Calculated properties

magnesium aluminum oxide spinel in Fd-3m, no. 227, Ti substitutional on Mg (Ti_Mg), Δμ_i = 0 for all elements, relative to the elemental phases; r2SCAN with HSE06 band edges (remark: not checked against measurements); ΔH_f (E_F = E_VBM + E_g/2): 0.25 eV; favoured charge state with the Fermi energy at the middle of the band gap: 2 e